DFT results

When the Ge$_{\mathrm{Al}}$-Ge$_{\mathrm{Al}}$ associate in α-Al$_2$O$_3$ (charge +1, spin 1/2, about C3 symmetry, nucleus: O with 3 Al at 1.85 to 2.00 Å and 1 Ge at 1.89 Å, 1.89 Å from the atom with the most spin, mean of 3 alike) is calculated with r2SCAN on HSE06 geometries (remark: this charge is never the stable one; the sign means little, as η is near 1), the quadrupolar coupling constant χ of oxygen-17 is 2.71 MHz.

We ran r2SCAN on HSE06 geometries on Be on Ga's site next to Sn on Ga's site in beta-Ga2O3 in C2/m (charge +1, spin 1/2, on the Ga site with 4 O at a mean 1.84 Å and the Ga site with 6 O at a mean 2.00 Å, about Cs symmetry, nucleus: O with 1 Be at 1.59 Å and 2 Ga at 1.83 to 1.94 Å, 2.68 Å from the atom with the most spin, mean of 2 alike) and found that its quadrupolar coupling constant χ of oxygen-17 is 5.01 MHz and its integrated spin magnetization in the atom's Voronoi volume is 0.044 electrons.

When an Ag$_{\mathrm{Zr}}$ center in monoclinic ZrO$_2$ (charge +2, spin 1/2, about C1 symmetry, nucleus: O with 1 Ag at 2.10 Å and 3 Zr at 2.24 to 2.57 Å, 2.57 Å from the atom with the most spin) is calculated with r2SCAN on HSE06 geometries (remark: a lower, rearranged state exists), the quadrupolar coupling constant χ of oxygen-17 is -7.38 MHz and the integrated spin magnetization in the atom's Voronoi volume is 0.079 electrons.

When the Zr$_{\mathrm{Hf}}$-Zr$_{\mathrm{Hf}}$ associate in monoclinic HfO$_2$ (charge -1, spin 1/2, about C1 symmetry, nucleus: O with 2 Hf at 2.00 to 2.10 Å and 1 Zr at 2.09 Å, 2.09 Å from the atom with the most spin) is calculated with r2SCAN on HSE06 geometries, the quadrupolar coupling constant χ of oxygen-17 is 0.81 MHz and the integrated spin magnetization in the atom's Voronoi volume is 0.050 electrons.